Simulation summary

α-cristobalite SiO2(101) with 4.9 single silanols per nm², C atom (in a molecule with no bond to the surface; bonded to 3 H and C) of intact adsorbed BuNH2, coverage 0.61 per nm² by r2SCAN ΔSCF on r2SCAN+rVV10 geometries (remark: its lab check passed, but had no case like this) -> C 1s XPS binding energy referred to the vacuum level of the surface before adsorption and calibrated to a single measured peak 290.25 eV
a-HfO2 with OH coverage of 6.7 nm⁻², C atom (bonded to 2 H and 2 C; one of 2 alike) of intact adsorbed BuNH2, coverage 0.84 per nm² by PBEsol ΔSCF on r2SCAN+rVV10 geometries (remark: its lab check passed, but had no case like this; one small patch, and a learned potential made the glass) -> C 1s XPS binding energy referred to the vacuum level of the surface before adsorption and calibrated to a single measured peak 289.63 eV
O(2×2)/Ru(0001) surface with hcp-site O at 1/4 ML coverage, C atom (bonded to 3 H and N; one of 2 alike) of intact adsorbed SiH3(NMe2), coverage 0.99 per nm² by PBEsol ΔSCF on r2SCAN+rVV10 geometries (remark: its lab check passed, but had no case like this; at best metastable, as a reacted form is lower) -> C 1s binding energy (referenced to the Fermi level, calibrated to one measured line) 285.26 eV
bare Mo(110) surface, C atom (bonded to 3 H and O; one of 4 alike) of intact adsorbed Hf(OMe)4, coverage 0.89 per nm² by PBEsol ΔSCF on r2SCAN+rVV10 geometries (remark: its lab check passed, but had no case like this) -> C 1s binding energy (referenced to the Fermi level, calibrated to one measured line) 285.97 eV
H-covered Si(100)-p(2×1) with all dimers doubly occupied (one H per dimer Si), C atom (in C7H10Ru; bonded to H, 2 C and Ru; one of 4 alike) of the adsorbed product of the step Si-H* + Ru(EtCp)(dmpd) → Si-Ru(EtCp)* + Hdmpd (dmpd = 2,4-dimethylpentadienyl), coverage 0.85 per nm² by r2SCAN ΔSCF on r2SCAN+rVV10 geometries (remark: its lab check passed, but had no case like this; the product may have lower forms) -> C 1s XPS binding energy referred to the vacuum level of the surface before adsorption and calibrated to a single measured peak 289.72 eV